Relaxed structures from a DFT study of the ligand transfer F* + Sn(acac)2 → acac* + SnF(acac), which hands acac to a top Ga atom (originally bonded to 5 F) on amorphous GaF3

They can include metastable forms and reference structures, such as a clean host or a free molecule. Learned potentials proposed many of the starting structures, and made any amorphous part.

A slab (C10F72Ga24H14O4Sn), relaxed in r2SCAN+rVV10 with the first 37 atoms held:
125
Lattice="11.8 0 0 0 11.8 0 0 0 27.5" pbc="T T F"
F 5.499 10.3 6
F 2.721 4.565 6.251
F 8.123 4.655 6.911
F 0.906 1.278 6.956
F 5.497 5.391 7.026
F 10.036 0.454 7.3
F 3.39 7.111 7.346
F 7.75 7.463 7.412
Ga 3.699 5.171 7.524
F 10.577 3.028 7.554
Ga 5.578 10.918 7.602
F 7.37 11.511 7.599
F 5.22 0.968 7.843
Ga 7.06 5.948 7.872
F 0.721 6.88 7.936
F 3.733 10.646 8.023
Ga 11.488 1.407 8.189
F 8.195 2.291 8.338
F 4.308 3.477 8.263
Ga 9.163 3.945 8.331
F 10.085 5.64 8.307
F 1.759 9.291 8.547
Ga 8.721 0.465 8.625
Ga 2.305 7.481 8.839
F 2.752 1.047 8.898
F 10.232 8.165 8.928
F 5.935 9.578 8.884
F 2.911 5.622 9.138
F 5.808 6.727 9.138
F 9.158 10.447 9.086
Ga 2.246 11.035 9.052
F 0.512 11.544 9.05
Ga 4.396 1.905 9.258
F 7.716 4.903 9.253
Ga 11.276 6.661 9.362
F 0.51 2.511 9.515
F 10.194 1.097 9.606
F 3.758 8.143 9.846
F 0.299 5.094 9.9
F 9.919 3.696 10.006
F 4.688 0.155 10.164
F 7.668 0.397 10.185
F 5.961 2.252 10.224
F 1.027 7.488 10.228
Ga 5.638 8.214 10.244
F 7.616 8.198 10.326
Ga 9.258 9.067 10.255
F 3.489 2.793 10.635
F 2.711 10.661 10.816
Ga 11.57 3.584 10.876
F 10.099 6.684 10.902
F 10.861 9.157 11.198
F 8.058 3.067 11.44
F 5.23 9.611 11.405
F 5.95 4.652 11.546
F 1.551 1.122 11.633
Ga 7.081 1.44 11.627
F 1.427 3.811 11.745
F 3.04 5.936 11.77
F 5.456 7.126 11.782
F 8.709 10.054 11.763
Ga 4.336 11.219 11.849
F 11.048 2.144 11.91
Ga 2.7 2.553 12.324
F 10.803 4.569 12.289
F 11.176 11.37 12.26
F 6.078 11.783 12.272
F 3.84 1.085 12.621
Ga 4.764 5.522 12.643
F 8.419 5.566 12.639
F 0.28 6.782 12.61
F 8.576 0.895 12.651
Ga 10.226 6.271 12.817
Ga 7.374 4.04 12.9
Ga 10.231 9.864 12.935
Ga 0.254 1.029 13.029
F 6.246 2.492 12.954
F 3.806 3.855 13.071
F 9.624 8.067 13.15
F 2.271 8.282 13.067
Ga 2.016 6.443 13.248
F 3.536 10.423 13.327
F 1.508 2.28 13.773
F 0.046 9.352 13.815
F 6.153 5.066 13.915
F 3.866 6.439 13.976
F 1.31 11.571 14.02
F 8.488 3.105 14.113
Ga 1.869 9.814 14.067
F 10.731 1.296 14.282
F 9.484 10.8 14.3
Ga 8.81 1.138 14.545
F 1.488 5.326 14.464
F 10.3 5.964 14.563
F 7.159 0.602 14.831
F 2.201 9.356 15.701
Sn 10.754 4.102 16.141
H 6.542 6.15 16.07
O 9.313 1.559 16.326
O 8.771 4.775 16.56
H 8.931 10.709 16.599
H 7.398 11.506 16.862
C 8.418 5.912 17.028
O 11.392 5.881 17.137
C 6.937 6.13 17.087
H 0.327 8.398 17.197
C 8.39 11.358 17.292
C 9.092 0.873 17.405
C 9.278 6.927 17.458
C 10.676 6.874 17.492
H 6.466 5.283 17.587
H 6.671 7.056 17.594
H 8.815 7.84 17.804
C 11.448 8.061 17.984
O 10.613 3.391 18.252
H 10.803 8.883 18.288
H 8.309 10.868 18.259
C 9.5 1.307 18.657
H 0.276 7.756 18.824
C 10.203 2.48 19.016
H 9.252 0.647 19.476
C 10.505 2.691 20.477
H 11.567 2.911 20.589
H 9.96 3.574 20.818
H 10.234 1.84 21.098

A slab (C10F72Ga24H14O4Sn), relaxed in r2SCAN+rVV10 with the first 37 atoms held:
125
Lattice="11.8 0 0 0 11.8 0 0 0 27.5" pbc="T T F"
F 5.499 10.3 6
F 2.721 4.565 6.251
F 8.123 4.655 6.911
F 0.906 1.278 6.956
F 5.497 5.391 7.026
F 10.036 0.454 7.3
F 3.39 7.111 7.346
F 7.75 7.463 7.412
Ga 3.699 5.171 7.524
F 10.577 3.028 7.554
Ga 5.578 10.918 7.602
F 7.37 11.511 7.599
F 5.22 0.968 7.843
Ga 7.06 5.948 7.872
F 0.721 6.88 7.936
F 3.733 10.646 8.023
Ga 11.488 1.407 8.189
F 8.195 2.291 8.338
F 4.308 3.477 8.263
Ga 9.163 3.945 8.331
F 10.085 5.64 8.307
F 1.759 9.291 8.547
Ga 8.721 0.465 8.625
Ga 2.305 7.481 8.839
F 2.752 1.047 8.898
F 10.232 8.165 8.928
F 5.935 9.578 8.884
F 2.911 5.622 9.138
F 5.808 6.727 9.138
F 9.158 10.447 9.086
Ga 2.246 11.035 9.052
F 0.512 11.544 9.05
Ga 4.396 1.905 9.258
F 7.716 4.903 9.253
Ga 11.276 6.661 9.362
F 0.51 2.511 9.515
F 10.194 1.097 9.606
F 3.761 8.149 9.841
F 0.294 5.089 9.903
F 9.918 3.684 10.002
F 4.697 0.148 10.163
F 7.699 0.409 10.218
F 5.952 2.238 10.241
F 1.032 7.485 10.229
Ga 5.64 8.22 10.242
F 7.613 8.198 10.324
Ga 9.26 9.067 10.258
F 3.471 2.777 10.634
F 2.712 10.669 10.815
Ga 11.563 3.573 10.879
F 10.096 6.683 10.878
F 10.868 9.168 11.194
F 8.035 3.081 11.39
F 5.237 9.622 11.407
F 5.883 4.665 11.48
F 1.527 1.11 11.673
Ga 7.093 1.442 11.653
F 1.416 3.799 11.742
F 3.026 5.943 11.721
F 5.443 7.136 11.779
F 8.711 10.064 11.752
Ga 4.34 11.226 11.847
F 11.035 2.15 11.951
F 6.078 0.001 12.305
Ga 2.679 2.546 12.329
F 10.781 4.57 12.271
F 11.151 11.385 12.296
F 8.38 5.625 12.531
F 3.84 1.094 12.619
Ga 4.71 5.545 12.618
F 0.246 6.811 12.59
F 8.543 0.99 12.779
Ga 7.307 4.13 12.766
Ga 10.205 6.264 12.798
Ga 10.231 9.832 12.94
F 6.265 2.529 12.966
F 2.287 8.293 12.994
Ga 0.221 1.025 13.078
F 3.796 3.855 13.051
F 9.598 8.034 13.102
Ga 1.982 6.465 13.187
F 3.522 10.448 13.324
F 1.493 2.272 13.797
F 6.121 5.124 13.845
F 0.085 9.298 13.762
F 8.489 3.315 14.027
F 3.808 6.453 13.955
Ga 1.869 9.8 14.043
F 1.266 11.557 14.077
F 1.484 5.225 14.29
F 10.702 1.334 14.371
F 9.555 10.626 14.36
F 10.274 5.927 14.539
Ga 8.805 1.513 14.636
F 7.356 0.649 15.089
F 2.241 9.296 15.656
H 1.591 3.394 16.1
O 9.177 2.236 16.375
H 10.691 11.79 16.429
Sn 9.07 4.996 16.505
O 11.071 4.27 16.638
H 10.876 9.168 16.717
H 8.994 11.388 16.653
C 1.584 4.092 16.936
H 2.487 4.698 16.918
C 0.341 4.924 16.879
C 9.853 0.071 17.127
C 0.416 6.301 17.125
H 1.403 6.733 17.217
O 9.896 6.805 17.282
C 11.128 7.155 17.295
C 9.552 1.51 17.386
C 11.356 8.617 17.531
H 0.611 8.879 17.569
H 1.563 3.508 17.861
H 10.104 11.338 18.039
H 10.854 8.912 18.454
O 9.04 4.294 18.598
C 9.676 1.986 18.683
C 9.403 3.261 19.223
H 9.99 1.244 19.403
C 9.551 3.438 20.71
H 10.347 4.164 20.892
H 8.633 3.87 21.109
H 9.781 2.512 21.231

A slab (C10F72Ga24H14O4Sn), relaxed in r2SCAN+rVV10 with the first 37 atoms held:
125
Lattice="11.8 0 0 0 11.8 0 0 0 27.5" pbc="T T F"
F 5.499 10.3 6
F 2.721 4.565 6.251
F 8.123 4.655 6.911
F 0.906 1.278 6.956
F 5.497 5.391 7.026
F 10.036 0.454 7.3
F 3.39 7.111 7.346
F 7.75 7.463 7.412
Ga 3.699 5.171 7.524
F 10.577 3.028 7.554
Ga 5.578 10.918 7.602
F 7.37 11.511 7.599
F 5.22 0.968 7.843
Ga 7.06 5.948 7.872
F 0.721 6.88 7.936
F 3.733 10.646 8.023
Ga 11.488 1.407 8.189
F 8.195 2.291 8.338
F 4.308 3.477 8.263
Ga 9.163 3.945 8.331
F 10.085 5.64 8.307
F 1.759 9.291 8.547
Ga 8.721 0.465 8.625
Ga 2.305 7.481 8.839
F 2.752 1.047 8.898
F 10.232 8.165 8.928
F 5.935 9.578 8.884
F 2.911 5.622 9.138
F 5.808 6.727 9.138
F 9.158 10.447 9.086
Ga 2.246 11.035 9.052
F 0.512 11.544 9.05
Ga 4.396 1.905 9.258
F 7.716 4.903 9.253
Ga 11.276 6.661 9.362
F 0.51 2.511 9.515
F 10.194 1.097 9.606
F 3.761 8.149 9.842
F 0.294 5.089 9.903
F 9.918 3.684 10.002
F 4.698 0.148 10.163
F 7.699 0.409 10.218
F 5.952 2.239 10.241
F 1.032 7.485 10.229
Ga 5.64 8.221 10.242
F 7.613 8.198 10.324
Ga 9.259 9.067 10.258
F 3.471 2.778 10.634
F 2.712 10.668 10.816
Ga 11.563 3.573 10.879
F 10.096 6.682 10.878
F 10.867 9.168 11.193
F 8.035 3.082 11.392
F 5.237 9.623 11.407
F 5.885 4.666 11.481
F 1.526 1.109 11.673
Ga 7.093 1.442 11.653
F 1.416 3.799 11.742
F 3.027 5.943 11.72
F 5.443 7.137 11.779
F 8.71 10.064 11.751
Ga 4.339 11.226 11.848
F 11.035 2.151 11.952
F 6.078 0.002 12.305
Ga 2.68 2.546 12.329
F 10.781 4.57 12.272
F 11.151 11.385 12.296
F 8.382 5.625 12.537
F 3.839 1.093 12.62
Ga 4.711 5.545 12.618
F 0.247 6.812 12.587
F 8.544 0.991 12.778
Ga 7.308 4.13 12.768
Ga 10.207 6.265 12.799
Ga 10.23 9.832 12.939
F 6.265 2.53 12.967
F 2.288 8.293 12.994
Ga 0.221 1.025 13.078
F 3.797 3.855 13.051
F 9.597 8.034 13.1
Ga 1.983 6.465 13.185
F 3.522 10.447 13.324
F 1.493 2.272 13.797
F 6.122 5.124 13.847
F 0.084 9.298 13.761
F 8.489 3.315 14.029
F 3.808 6.452 13.955
Ga 1.869 9.8 14.044
F 1.267 11.557 14.076
F 1.484 5.225 14.287
F 10.704 1.332 14.371
F 9.553 10.627 14.358
F 10.284 5.933 14.54
Ga 8.806 1.513 14.635
F 7.354 0.653 15.087
F 2.233 9.293 15.657
H 1.615 3.414 16.068
O 9.18 2.234 16.374
H 10.661 11.774 16.417
Sn 9.087 4.998 16.507
O 11.085 4.266 16.631
H 8.963 11.386 16.659
H 10.918 9.168 16.761
C 1.596 4.078 16.93
C 0.356 4.914 16.884
H 2.5 4.682 16.951
C 9.832 0.062 17.124
C 0.435 6.288 17.144
H 1.423 6.716 17.245
O 9.917 6.803 17.29
C 11.15 7.146 17.317
C 9.543 1.502 17.386
C 11.386 8.603 17.573
H 0.641 8.858 17.624
H 1.559 3.456 17.829
H 10.086 11.325 18.033
H 10.877 8.891 18.495
O 9.057 4.29 18.6
C 9.662 1.973 18.685
C 9.399 3.251 19.225
H 9.958 1.224 19.406
C 9.528 3.42 20.715
H 10.299 4.168 20.914
H 8.592 3.821 21.106
H 9.776 2.496 21.232

A slab (C5F71Ga24H7O2), relaxed in r2SCAN+rVV10 with the first 37 atoms held:
109
Lattice="11.8 0 0 0 11.8 0 0 0 27.5" pbc="T T F"
F 5.499 10.3 6
F 2.721 4.565 6.251
F 8.123 4.655 6.911
F 0.906 1.278 6.956
F 5.497 5.391 7.026
F 10.036 0.454 7.3
F 3.39 7.111 7.346
F 7.75 7.463 7.412
Ga 3.699 5.171 7.524
F 10.577 3.028 7.554
Ga 5.578 10.918 7.602
F 7.37 11.511 7.599
F 5.22 0.968 7.843
Ga 7.06 5.948 7.872
F 0.721 6.88 7.936
F 3.733 10.646 8.023
Ga 11.488 1.407 8.189
F 8.195 2.291 8.338
F 4.308 3.477 8.263
Ga 9.163 3.945 8.331
F 10.085 5.64 8.307
F 1.759 9.291 8.547
Ga 8.721 0.465 8.625
Ga 2.305 7.481 8.839
F 2.752 1.047 8.898
F 10.232 8.165 8.928
F 5.935 9.578 8.884
F 2.911 5.622 9.138
F 5.808 6.727 9.138
F 9.158 10.447 9.086
Ga 2.246 11.035 9.052
F 0.512 11.544 9.05
Ga 4.396 1.905 9.258
F 7.716 4.903 9.253
Ga 11.276 6.661 9.362
F 0.51 2.511 9.515
F 10.194 1.097 9.606
F 3.764 8.145 9.844
F 0.305 5.088 9.873
F 9.919 3.693 10.004
F 4.698 0.157 10.156
F 7.666 0.395 10.186
F 5.964 2.262 10.214
F 1.035 7.483 10.232
Ga 5.647 8.214 10.242
F 7.625 8.212 10.327
Ga 9.275 9.067 10.264
F 3.501 2.81 10.625
F 2.714 10.664 10.817
Ga 11.573 3.596 10.872
F 10.139 6.712 10.93
F 10.886 9.195 11.193
F 8.063 3.054 11.437
F 5.239 9.615 11.4
F 1.567 1.143 11.618
Ga 7.068 1.452 11.607
F 5.969 4.654 11.555
F 1.44 3.826 11.727
F 3.074 5.945 11.773
F 5.484 7.133 11.783
F 8.728 10.062 11.775
Ga 4.337 11.215 11.833
F 11.061 2.151 11.913
Ga 2.713 2.584 12.309
F 10.821 4.581 12.274
F 11.183 11.395 12.281
F 6.077 11.791 12.269
F 8.558 0.876 12.649
F 3.847 1.094 12.597
F 8.427 5.567 12.597
Ga 4.793 5.535 12.659
F 0.297 6.796 12.652
Ga 7.397 4.05 12.898
Ga 10.242 6.258 12.89
Ga 10.255 9.874 12.939
Ga 0.29 1.052 13.024
F 6.244 2.483 12.955
F 3.839 3.853 13.07
F 2.28 8.291 13.103
Ga 2.035 6.438 13.249
F 9.656 8.1 13.166
F 3.567 10.431 13.325
F 1.547 2.292 13.768
F 0.061 9.396 13.849
F 6.172 5.053 13.928
F 3.896 6.465 13.977
F 1.357 11.593 13.997
F 8.451 3.078 14.111
Ga 1.891 9.828 14.087
F 10.79 1.335 14.301
F 9.493 10.879 14.29
F 1.575 5.244 14.409
Ga 8.901 1.073 14.496
F 10.248 5.938 14.604
O 7.147 0.509 14.86
H 4.575 1.12 14.896
F 2.317 9.466 15.719
H 4.872 11.364 15.656
C 4.999 0.642 15.782
C 6.451 0.966 15.842
O 9.265 1.539 16.276
H 4.461 0.974 16.667
C 6.98 1.702 16.901
C 8.343 1.933 17.085
H 6.299 2.067 17.655
H 9.301 3.603 17.934
C 8.843 2.671 18.278
H 9.63 2.09 18.759
H 8.053 2.894 18.99

A slab (C10F72Ga24H14O4Sn), relaxed in r2SCAN+rVV10 with the first 37 atoms held:
125
Lattice="11.8 0 0 0 11.8 0 0 0 27.5" pbc="T T F"
F 5.499 10.3 6
F 2.721 4.565 6.251
F 8.123 4.655 6.911
F 0.906 1.278 6.956
F 5.497 5.391 7.026
F 10.036 0.454 7.3
F 3.39 7.111 7.346
F 7.75 7.463 7.412
Ga 3.699 5.171 7.524
F 10.577 3.028 7.554
Ga 5.578 10.918 7.602
F 7.37 11.511 7.599
F 5.22 0.968 7.843
Ga 7.06 5.948 7.872
F 0.721 6.88 7.936
F 3.733 10.646 8.023
Ga 11.488 1.407 8.189
F 8.195 2.291 8.338
F 4.308 3.477 8.263
Ga 9.163 3.945 8.331
F 10.085 5.64 8.307
F 1.759 9.291 8.547
Ga 8.721 0.465 8.625
Ga 2.305 7.481 8.839
F 2.752 1.047 8.898
F 10.232 8.165 8.928
F 5.935 9.578 8.884
F 2.911 5.622 9.138
F 5.808 6.727 9.138
F 9.158 10.447 9.086
Ga 2.246 11.035 9.052
F 0.512 11.544 9.05
Ga 4.396 1.905 9.258
F 7.716 4.903 9.253
Ga 11.276 6.661 9.362
F 0.51 2.511 9.515
F 10.194 1.097 9.606
F 3.758 8.143 9.846
F 0.3 5.094 9.9
F 9.919 3.696 10.006
F 4.688 0.155 10.164
F 7.668 0.397 10.185
F 5.961 2.251 10.224
F 1.027 7.489 10.228
Ga 5.638 8.214 10.244
F 7.616 8.198 10.327
Ga 9.258 9.067 10.255
F 3.489 2.793 10.635
F 2.711 10.661 10.816
Ga 11.571 3.584 10.876
F 10.1 6.685 10.903
F 10.862 9.159 11.198
F 8.059 3.068 11.44
F 5.23 9.611 11.405
F 5.951 4.652 11.546
F 1.551 1.123 11.633
Ga 7.082 1.44 11.628
F 1.428 3.811 11.746
F 3.042 5.936 11.77
F 5.457 7.126 11.782
F 8.709 10.055 11.764
Ga 4.337 11.219 11.849
F 11.048 2.145 11.911
Ga 2.701 2.553 12.323
F 10.804 4.57 12.289
F 11.177 11.371 12.26
F 6.079 11.783 12.272
F 8.578 0.896 12.65
F 3.84 1.084 12.621
Ga 4.765 5.522 12.643
F 8.42 5.566 12.638
F 0.281 6.782 12.61
Ga 10.227 6.272 12.817
Ga 7.376 4.04 12.901
Ga 10.232 9.865 12.935
Ga 0.254 1.03 13.029
F 6.248 2.492 12.954
F 3.807 3.854 13.07
F 9.626 8.067 13.149
F 2.271 8.281 13.07
Ga 2.017 6.44 13.248
F 3.536 10.423 13.327
F 1.509 2.28 13.773
F 0.046 9.354 13.815
F 6.155 5.066 13.915
F 3.867 6.437 13.977
F 1.31 11.571 14.02
F 8.491 3.105 14.112
Ga 1.869 9.814 14.068
F 10.733 1.297 14.284
F 9.485 10.803 14.299
Ga 8.811 1.137 14.544
F 1.488 5.321 14.462
F 10.301 5.963 14.563
F 7.16 0.601 14.828
F 2.198 9.355 15.702
Sn 10.739 4.109 16.149
H 6.506 6.121 16.097
O 9.307 1.562 16.326
O 8.754 4.787 16.554
H 8.946 10.717 16.607
H 7.397 11.489 16.851
C 8.401 5.92 17.03
O 11.375 5.893 17.137
C 6.919 6.129 17.107
H 0.288 8.424 17.161
C 8.387 11.359 17.292
C 9.066 0.885 17.408
C 9.26 6.936 17.459
C 10.659 6.888 17.487
H 6.465 5.29 17.636
H 6.654 7.063 17.597
H 8.797 7.848 17.809
C 11.43 8.082 17.963
O 10.564 3.417 18.266
H 10.784 8.899 18.28
H 8.304 10.87 18.26
C 9.427 1.344 18.666
H 0.279 7.784 18.789
C 10.107 2.528 19.03
H 9.156 0.695 19.486
C 10.314 2.785 20.5
H 11.35 3.077 20.671
H 9.692 3.637 20.787
H 10.056 1.933 21.125

A slab (C10F72Ga24H14O4Sn), relaxed in r2SCAN+rVV10 with the first 37 atoms held:
125
Lattice="11.8 0 0 0 11.8 0 0 0 27.5" pbc="T T F"
F 5.499 10.3 6
F 2.721 4.565 6.251
F 8.123 4.655 6.911
F 0.906 1.278 6.956
F 5.497 5.391 7.026
F 10.036 0.454 7.3
F 3.39 7.111 7.346
F 7.75 7.463 7.412
Ga 3.699 5.171 7.524
F 10.577 3.028 7.554
Ga 5.578 10.918 7.602
F 7.37 11.511 7.599
F 5.22 0.968 7.843
Ga 7.06 5.948 7.872
F 0.721 6.88 7.936
F 3.733 10.646 8.023
Ga 11.488 1.407 8.189
F 8.195 2.291 8.338
F 4.308 3.477 8.263
Ga 9.163 3.945 8.331
F 10.085 5.64 8.307
F 1.759 9.291 8.547
Ga 8.721 0.465 8.625
Ga 2.305 7.481 8.839
F 2.752 1.047 8.898
F 10.232 8.165 8.928
F 5.935 9.578 8.884
F 2.911 5.622 9.138
F 5.808 6.727 9.138
F 9.158 10.447 9.086
Ga 2.246 11.035 9.052
F 0.512 11.544 9.05
Ga 4.396 1.905 9.258
F 7.716 4.903 9.253
Ga 11.276 6.661 9.362
F 0.51 2.511 9.515
F 10.194 1.097 9.606
F 3.759 8.155 9.838
F 0.288 5.086 9.915
F 9.916 3.678 10.001
F 4.705 0.147 10.165
F 7.722 0.416 10.242
F 5.955 2.232 10.225
F 1.031 7.477 10.234
Ga 5.639 8.221 10.236
F 7.612 8.198 10.332
Ga 9.262 9.065 10.258
F 3.476 2.788 10.636
F 2.723 10.661 10.813
Ga 11.555 3.569 10.884
F 10.092 6.671 10.866
F 10.874 9.132 11.19
F 8.008 3.097 11.353
F 5.792 4.683 11.425
F 5.274 9.632 11.394
F 1.548 1.114 11.619
Ga 7.096 1.454 11.662
F 2.951 5.932 11.749
F 1.395 3.797 11.768
F 5.399 7.149 11.774
F 8.731 10.063 11.752
Ga 4.354 11.219 11.846
F 11.043 2.131 11.941
F 11.193 11.343 12.238
F 6.091 0.008 12.322
Ga 2.684 2.543 12.322
F 10.729 4.546 12.279
F 8.306 5.668 12.393
F 3.835 1.078 12.619
Ga 4.651 5.568 12.607
Ga 7.231 4.179 12.674
F 0.181 6.755 12.655
Ga 10.12 6.234 12.784
F 8.511 1.079 12.862
F 6.217 2.556 12.921
F 2.254 8.271 12.926
Ga 10.267 9.813 12.935
Ga 0.262 0.978 13.023
F 3.762 3.867 13.065
F 9.609 8.015 13.098
Ga 1.933 6.458 13.239
F 3.582 10.392 13.313
H 7.042 8.858 13.492
F 1.504 2.237 13.776
F 6.068 5.142 13.797
F 0.108 9.279 13.765
F 8.4 3.474 13.972
F 3.774 6.477 13.96
Ga 1.904 9.761 14.018
F 1.343 11.52 13.999
F 10.76 1.213 14.313
F 1.452 5.312 14.448
F 9.577 10.576 14.351
F 10.042 5.813 14.531
C 6.775 9.149 14.509
Ga 8.933 1.753 14.646
H 6.885 10.225 14.633
H 5.727 8.867 14.661
O 7.771 7.14 15.227
F 7.647 0.818 15.372
C 7.614 8.376 15.483
F 2.31 9.219 15.608
O 9.664 2.749 16.053
Sn 8.771 5.54 16.408
H 10.4 0.158 16.494
C 8.138 9.036 16.606
H 7.947 10.097 16.684
H 1.87 4.863 16.828
O 10.966 5.233 16.874
C 10.42 2.25 16.997
C 10.215 0.812 17.352
C 11.709 4.371 17.393
H 9.167 0.671 17.63
C 11.368 3.006 17.645
O 9.296 7.212 17.618
C 8.937 8.446 17.577
C 1.292 4.827 17.757
H 10.855 0.5 18.174
H 1.257 5.841 18.151
H 0.205 2.476 18.341
H 1.791 4.155 18.452
H 10.567 9.366 18.576
C 9.484 9.279 18.697
H 9.045 10.274 18.722
H 9.308 8.771 19.646

A slab (C10F72Ga24H14O4Sn), relaxed in r2SCAN+rVV10 with the first 37 atoms held:
125
Lattice="11.8 0 0 0 11.8 0 0 0 27.5" pbc="T T F"
F 5.499 10.3 6
F 2.721 4.565 6.251
F 8.123 4.655 6.911
F 0.906 1.278 6.956
F 5.497 5.391 7.026
F 10.036 0.454 7.3
F 3.39 7.111 7.346
F 7.75 7.463 7.412
Ga 3.699 5.171 7.524
F 10.577 3.028 7.554
Ga 5.578 10.918 7.602
F 7.37 11.511 7.599
F 5.22 0.968 7.843
Ga 7.06 5.948 7.872
F 0.721 6.88 7.936
F 3.733 10.646 8.023
Ga 11.488 1.407 8.189
F 8.195 2.291 8.338
F 4.308 3.477 8.263
Ga 9.163 3.945 8.331
F 10.085 5.64 8.307
F 1.759 9.291 8.547
Ga 8.721 0.465 8.625
Ga 2.305 7.481 8.839
F 2.752 1.047 8.898
F 10.232 8.165 8.928
F 5.935 9.578 8.884
F 2.911 5.622 9.138
F 5.808 6.727 9.138
F 9.158 10.447 9.086
Ga 2.246 11.035 9.052
F 0.512 11.544 9.05
Ga 4.396 1.905 9.258
F 7.716 4.903 9.253
Ga 11.276 6.661 9.362
F 0.51 2.511 9.515
F 10.194 1.097 9.606
F 3.761 8.15 9.841
F 0.294 5.089 9.904
F 9.918 3.684 10.002
F 4.698 0.148 10.163
F 7.699 0.409 10.218
F 5.952 2.239 10.241
F 1.032 7.485 10.229
Ga 5.64 8.22 10.242
F 7.613 8.197 10.323
Ga 9.259 9.067 10.258
F 3.471 2.777 10.634
F 2.713 10.669 10.816
Ga 11.563 3.573 10.879
F 10.096 6.682 10.878
F 10.868 9.168 11.194
F 8.035 3.082 11.39
F 5.238 9.623 11.407
F 5.883 4.666 11.48
F 1.526 1.109 11.674
Ga 7.094 1.443 11.653
F 1.415 3.799 11.743
F 3.026 5.943 11.72
F 5.442 7.136 11.779
F 8.71 10.063 11.751
Ga 4.341 11.226 11.848
F 11.035 2.151 11.952
F 6.079 0.002 12.305
Ga 2.679 2.546 12.329
F 10.78 4.57 12.271
F 11.15 11.385 12.296
F 8.38 5.626 12.533
F 3.839 1.094 12.619
Ga 4.71 5.545 12.618
F 0.245 6.811 12.589
F 8.545 0.991 12.777
Ga 7.307 4.13 12.766
Ga 10.205 6.264 12.799
Ga 10.231 9.831 12.939
F 6.264 2.53 12.965
F 2.287 8.293 12.99
Ga 0.22 1.025 13.079
F 3.796 3.855 13.051
F 9.597 8.033 13.1
Ga 1.982 6.465 13.185
F 3.523 10.447 13.323
F 1.492 2.272 13.797
F 6.121 5.124 13.846
F 0.085 9.297 13.76
F 8.488 3.315 14.027
F 3.808 6.454 13.954
Ga 1.87 9.8 14.041
F 1.266 11.556 14.076
F 1.485 5.225 14.287
F 10.701 1.33 14.372
F 9.553 10.623 14.36
F 10.279 5.929 14.54
Ga 8.803 1.514 14.635
F 7.351 0.65 15.081
F 2.243 9.291 15.652
H 1.608 3.399 16.071
O 9.171 2.234 16.374
H 10.672 11.778 16.441
Sn 9.08 4.995 16.506
O 11.077 4.259 16.631
H 8.969 11.389 16.637
H 10.884 9.163 16.759
C 1.588 4.067 16.931
C 0.351 4.907 16.878
H 2.495 4.668 16.953
C 9.825 0.063 17.126
C 0.432 6.282 17.13
H 1.42 6.709 17.229
O 9.914 6.798 17.287
C 11.148 7.142 17.303
C 9.533 1.503 17.387
C 11.385 8.6 17.551
H 0.641 8.859 17.566
H 1.544 3.45 17.833
H 10.058 11.323 18.039
H 10.91 8.883 18.493
O 9.057 4.296 18.601
C 9.652 1.976 18.686
C 9.393 3.254 19.226
H 9.951 1.229 19.407
C 9.526 3.423 20.716
H 10.321 4.145 20.912
H 8.604 3.857 21.105
H 9.744 2.493 21.235

A slab (C5F71Ga24H7O2), relaxed in r2SCAN+rVV10 with the first 37 atoms held:
109
Lattice="11.8 0 0 0 11.8 0 0 0 27.5" pbc="T T F"
F 5.499 10.3 6
F 2.721 4.565 6.251
F 8.123 4.655 6.911
F 0.906 1.278 6.956
F 5.497 5.391 7.026
F 10.036 0.454 7.3
F 3.39 7.111 7.346
F 7.75 7.463 7.412
Ga 3.699 5.171 7.524
F 10.577 3.028 7.554
Ga 5.578 10.918 7.602
F 7.37 11.511 7.599
F 5.22 0.968 7.843
Ga 7.06 5.948 7.872
F 0.721 6.88 7.936
F 3.733 10.646 8.023
Ga 11.488 1.407 8.189
F 8.195 2.291 8.338
F 4.308 3.477 8.263
Ga 9.163 3.945 8.331
F 10.085 5.64 8.307
F 1.759 9.291 8.547
Ga 8.721 0.465 8.625
Ga 2.305 7.481 8.839
F 2.752 1.047 8.898
F 10.232 8.165 8.928
F 5.935 9.578 8.884
F 2.911 5.622 9.138
F 5.808 6.727 9.138
F 9.158 10.447 9.086
Ga 2.246 11.035 9.052
F 0.512 11.544 9.05
Ga 4.396 1.905 9.258
F 7.716 4.903 9.253
Ga 11.276 6.661 9.362
F 0.51 2.511 9.515
F 10.194 1.097 9.606
F 3.763 8.144 9.845
F 0.307 5.09 9.876
F 9.92 3.695 10.004
F 4.694 0.162 10.159
F 7.667 0.394 10.186
F 5.97 2.262 10.211
F 1.034 7.486 10.23
Ga 5.646 8.214 10.243
F 7.623 8.21 10.325
Ga 9.273 9.067 10.263
F 3.507 2.795 10.636
F 2.712 10.664 10.815
Ga 11.577 3.596 10.871
F 10.139 6.705 10.931
F 10.883 9.194 11.195
F 5.23 9.614 11.402
F 8.074 3.051 11.451
F 1.569 1.133 11.635
Ga 7.066 1.45 11.605
F 5.972 4.652 11.555
F 1.445 3.818 11.727
F 3.073 5.948 11.777
F 5.485 7.131 11.784
F 8.722 10.059 11.773
Ga 4.329 11.22 11.834
F 11.061 2.146 11.901
Ga 2.714 2.573 12.322
F 10.826 4.575 12.278
F 11.181 11.394 12.289
F 6.074 11.786 12.261
F 3.849 1.089 12.625
F 8.435 5.548 12.617
F 0.307 6.788 12.645
F 8.549 0.875 12.657
Ga 4.794 5.53 12.656
Ga 7.397 4.04 12.908
Ga 10.253 6.256 12.89
Ga 10.249 9.871 12.941
Ga 0.276 1.056 13.034
F 6.247 2.483 12.952
F 3.836 3.854 13.069
F 2.284 8.281 13.142
F 9.654 8.091 13.16
Ga 2.039 6.43 13.259
F 3.544 10.43 13.317
F 1.534 2.297 13.775
F 0.061 9.384 13.848
F 6.175 5.048 13.929
F 3.905 6.454 13.981
F 1.33 11.597 14.023
F 8.447 3.053 14.147
Ga 1.877 9.833 14.098
F 10.76 1.371 14.29
F 9.495 10.858 14.291
F 1.572 5.249 14.43
Ga 8.873 1.11 14.504
F 10.268 5.941 14.604
O 7.123 0.506 14.821
H 4.575 0.494 15.291
H 5.17 10.65 15.447
F 2.324 9.502 15.733
C 5.174 11.633 15.923
C 6.573 0.345 15.971
O 9.294 1.326 16.318
H 4.722 11.554 16.907
C 7.203 0.607 17.187
C 8.508 1.078 17.305
H 6.643 0.434 18.093
C 9.111 1.338 18.644
H 10.035 0.763 18.733
H 9.389 2.393 18.707
H 8.438 1.085 19.458
